DFT results

crystal, symmetry, case, theory, remark, result
CoPd4In3, "P2/m, #10", "(001) plane strained biaxially by +1.6%, remaining dimensions unchanged", GGA-PBEsol, -, "density of states within about 0.4 eV of the Fermi level 0.648 states/eV per atom; largest spin moment on one atom 1.301 μB; energy relative to the unstrained cell 7.817 meV/atom; mean in-plane stress, positive in tension 4.662 GPa"
Ga3Al5N7P, "P3m1, #156", +2.25% shear deformation between [1-100] and [0001], WC, -, calculated band gap 0.00 eV
KLaAs, "Imm2, #44", P = 2 GPa, GGA-PBEsol, -, density of states within about 0.2 eV of the Fermi level 0.617 states/eV per atom
Co3Pd2Ni3, "P3m1, #156", -, r²SCAN, -, density of states within about 0.2 eV of the Fermi level 0.984 states/eV per atom; spin polarisation near the Fermi level -70.86 %; largest spin moment on one atom 2.036 μB
In2Al2PSb3, "P-4m2, #115", -, N12, -, electron effective mass 0.06 m_e
Ba2Au2AsSb, "P-6m2, #187", -, HSE, -, calculated band gap 0.00 eV
MgPbMn2Te4, "R3m, #160", -, MACE-MPA-0 (machine-learned potential), not the ground state, volume 36.4 Å³/atom
Sr2HfFeO6, Fm-3m, -, DFT-LDA, -, density of states within about 0.2 eV of the Fermi level 0.353 states/eV per atom; spin polarisation near the Fermi level -100 %; largest spin moment on one atom 1.629 μB
AlLuO3, R-3c, -, SCAN, -, calculated smallest direct gap 3.976 eV
C5H4N2O2, "P2_1/m, #11", -2% [010] uniaxial strain, r²SCAN+D3(BJ), -, calculated band gap 3.10 eV
Fe7Pb, "I4/mmm, #139", -, PBEsol+DMFT, -, calculated band gap 0.00 eV
Co2AuAl4, "Imm2, #44", -, GGA-PBEsol, -, elastic Debye temperature 356.6 K